DFT-r2SCAN gives F6RaSn [#148] (at 6 GPa) a dilatation ΔV/V of -10.14 %.

DFT-PBEsol predicts that In2Al2GaN4As [Imm2] has an aggregate shear-wave velocity V_S of 3.324 km/s and a Θ_D (elastic) of 456.1 K.

QSGW predicts that YAlN2 [P3m1] (-3% uniaxial strain along [1-100]) has a calculated minimum direct band gap of 4.304 eV.

DFT-PBEsol gives SiGe [P-3m1] an aggregate shear-wave velocity V_S of 3.674 km/s and a Θ_D (elastic) of 437.3 K.

DFT-HSE06 predicts that GeLaPRu2 [#107] has an average DOS within approximately ±0.2 eV of the Fermi level of 0.332 states/eV per atom, a polycrystalline shear modulus in the Voigt-Reuss-Hill approximation of 92.96 GPa, an aggregate Young's modulus Y (VRH) of 226.9 GPa, an elastic constant C11 of 302.1 GPa, an elastic constant C12 of 106.2 GPa and an elastic constant C13 of 78.07 GPa.

CHGNet 0.3.0+D3(BJ) (machine-learned potential) gives ordered In0.25Ga0.75N [#6] a V/N of 12.4 A^3/atom.

DFT-HSE06 predicts that Ag2F5Sc [#71] (on the lattice of Ag2AlF5) has a calculated minimum direct band gap of 3.385 eV.

DFT-HSE06 predicts that HHgOF [Pnma] has a calculated minimum direct band gap of 1.929 eV.

SCAN+rVV10 gives HfS2Se4W2 [#156] (remark: doubtful: it includes the strain energy of another functional's geometry) a formation energy per atom of -0.69 eV per atom.

DFT-PBEsol gives GaZn5 [#187] a formation energy per atom of 0.04 eV per atom.

DFT-HSE06 gives ZnCd2O3 [Cmc21] a formation energy per atom of -1.20 eV per atom.

DFT (LDA) gives HfPtSi [#216] a hole effective mass (harmonic mean over directions) of 0.451 m₀, a polycrystalline shear modulus in the Voigt-Reuss-Hill approximation of 72.84 GPa, an aggregate Young's modulus Y (VRH) of 193.0 GPa, an elastic constant C11 of 255.5 GPa and an elastic constant C12 of 147.4 GPa.

DFT-HSE06 predicts that MoPtZr2 [#225] has a wavenumber of the lowest-lying optical phonon at the Brillouin zone centre (negative if imaginary) of 149.2 cm^-1.

DFT-HSE06 predicts that Ca2RhZn3 [#166] has a B_0 of 66 GPa.

HSE12s gives Ge2Mn3Sn [#191] (remark: doubtful: it relaxed to a cell whose proportions differ from the given one's by over 8%) a wavenumber of the lowest-lying optical phonon at the Brillouin zone centre (negative if imaginary) of 48.42 cm^-1.

DFT-r2SCAN predicts that GePdTi [#189] (+1% uniaxial strain along [11-20]) (remark: without LO-TO splitting) has a highest optical phonon frequency at Γ of 259 cm^-1.